{"compound": "interstitial fluorine near the interface between amorphous HfO2 and the underlying amorphous In3GaZn2O8", "system": "site in a-HfO2 at 0.6 Å from interface no. 2, coordinated by 1 Hf in the +1 state and by 2 Hf in the -1 state", "method": "HISS", "remark": "one site in one model; a metastable level in HSE06; includes a wider rearrangement of the stack; involves a charge at which the stack's own anions bond to each other; not converged with the cell's size; the same calculation in HSE06 missed its lab check", "E_t − E_v (+1/0), a-In3GaZn2O8 [eV]": 2.21}
{"compound": "TiCl4 adsorbed on Al-terminated Al3Ti(110) precovered with 17.1 H per nm²", "system": "1.4 nm² cell", "method": "r²SCAN+rVV10//rev-vdW-DF2", "remark": "the same calculation in rev-vdW-DF2 missed its lab check on clean surfaces; an adsorbed state may be short-lived; the search may have missed a lower arrangement of the layer", "adsorbate binding energy (negative = attractive) [eV]": -1.59}
{"compound": "isolated Ag atom dissolved in borosilicate glass (B/Si = 4/15)", "system": "in charge state 0, mean value across supercells", "method": "PBEsol on r²SCAN geometries", "remark": "not checked against measurements; the glass is a bond-switching model", "barrier to diffuse 10 Å from its lowest-energy site [eV]": 0.28}
{"compound": "(101) surface of α-cristobalite SiO2 with 4.9 Q³ silanols/nm²", "system": "band of the Al-O stretch of OH bonded to Al (one mode per cell) at the reacting site after the step Al-O-H* + HfCl4 → Al-O-HfCl3* + HCl (earlier: AlMe3 monomer binds at O-H and loses Me as CH4, then H2O replaces the grafted group's Me with OH, releasing CH4 (twice)), 1.6 nm² supercell", "method": "r²SCAN+rVV10", "remark": "such values missed their lab check in r2SCAN+rVV10; the product may have lower forms; less sure, as it couples to atoms that were held", "harm. freq. [cm⁻¹]": 821, "harmonic frequency of the deuterated isotopologue (D replacing H) [cm⁻¹]": 802}